Simulation summary

crystal & case & theory & remark & ⁶⁷Zn C_Q [MHz] \\
\hline
amorphous InGaZnO4 & Zn atom (bonded to 4 O at 1.96 to 2.07 Å), defect-free, quenched sample 7 & r²SCAN with semicore states & such values missed their lab check; a learned potential made the glass & 24.5 \\